Simulation summary

## iridium oxide in #136, rhenium impurity atoms dissolved, chemical-potential range limited by precipitation of the pure elements or by vacancies forming spontaneously, without other compounds as competing phases
r2SCAN results
remark: this method missed its lab check; this route is in doubt
Ir-rich equilibrium activation enthalpy of diffusion via V_Ir, with its most stable site as the zero of energy: 8.16 eV
equilibrium E$_a$ for Ir-vacancy-assisted diffusion from the ground-state site, O-rich: 5.30 eV